{"formula": "TaNbO5", "sg": "Pmc21", "xc": "DFT-PBEsol", "remark": "doubtful: it includes the strain energy of another functional's geometry", "alloy formation enthalpy from the Pbam parent compounds Ta2O5 and Nb2O5 [meV per atom]": 1.325}
{"formula": "Ta3NbO10", "sg": "Pm", "xc": "DFT-PBE", "alloy formation enthalpy from the Pbam parent compounds Ta2O5 and Nb2O5 [meV per atom]": 0.748}